Computed values

- double half-Heusler Ti2FeNiSb2 (I-42d): r²SCAN energy separation between the two highest valence bands 0.00 eV
- SrSb<sub>3</sub>Se<sub>6</sub> (P2<sub>1</sub>/m): r²SCAN+rVV10 average QTAIM charge of Sr 1.49 e, average QTAIM charge of Sb 1.05 e, average QTAIM charge of Se -0.77 e